Calculated properties

At the DFT (r2SCAN) level, the fluorine-on-oxygen substitutional defect in amorphous indium-gallium-zinc oxide (In:Ga:Zn molar ratio of 3:1:1) (at an O site originally bonded to Zn at 2.07 Å, In at 2.12 Å, In at 2.16 Å, In at 2.22 Å) (remark: a learned potential made the glass; not checked against measurements; one site in one model) shows an energy change on filling the oxygen vacancy from ½F2 (charge 0 before and +1 after, Fermi level at the conduction band edge, negative if favourable) of -5.12 eV and an energy change on filling the oxygen vacancy from ½F2 (charge +2 before and +1 after, Fermi level at the conduction band edge, negative if favourable) of -4.84 eV.
At the HSE06 (relaxed in HSE06) level, the chlorine-on-oxygen substitutional defect in amorphous indium-gallium-zinc oxide (In:Ga:Zn molar ratio of 5:1:6) (at an O site originally bonded to Zn at 1.94 Å, Zn at 1.97 Å, Zn at 2.03 Å, In at 2.10 Å) (remark: a learned potential made the glass; not checked against measurements; one site in one model) shows an energy change on filling the oxygen vacancy from ½Cl2 (charge 0 before and +1 after, Fermi level at the conduction band edge, negative if favourable) of -1.97 eV and an energy change on filling the oxygen vacancy from ½Cl2 (charge +2 before and +1 after, Fermi level at the conduction band edge, negative if favourable) of -1.40 eV.